Calculated properties

According to r2SCAN, tetragonal TlSe (I4/mcm) has a bulk modulus of 27 GPa. As measured, TlSe (I4/mcm) has a bulk modulus of 26.8 GPa (TlSe type (TlSe I), polycrystal, 298 K, high-pressure X-ray diffraction). At the MACE-MPA-0 (machine-learned potential) level, LiCrAsI (P3m1) shows a bulk modulus of 35 GPa. According to PET-OMat-S (machine-learned potential), TiMo3Ru4 (Cmmm) has a bulk modulus of 252 GPa. At the GFN1-xTB (tight binding) level, ordered AlP0.5As0.5 (P3m1) shows a bulk modulus of 68 GPa.